Simulation summary

crystal & space group & case & functional & remark & result \\
\hline
BaSr3Zr4O12 & Pm & - & DFT-r2SCAN & - & lattice parameter a 5.844 Å; b-axis lattice constant 8.260 Å; unit-cell edge length c 5.862 Å \\
Ti₃TaC₂N₂ & R-3m & point defect Hᵢ (q = 0), periodic cell with 32 atoms & r²SCAN+SOC & - & near-Fermi-level density of states (DOS, window half-width ≈ 0.4 eV) 0.345 states/eV per atom \\
Ga6N5As & Cm & neutral O interstitial, 24-atom cell & DFT-HSE06 & - & near-Fermi-level density of states (DOS, window half-width ≈ 0.4 eV) 0.014 states/eV per atom \\
Mg₅STe₄ & I-4m2 & (100)-oriented surface, 4.5 Å thick & DFT-r2SCAN & doubtful: the cells may differ in a second way, such as a distortion that only some of them made, so their differences needn't come from the stated change & CBM depth below vacuum 2.91 eV \\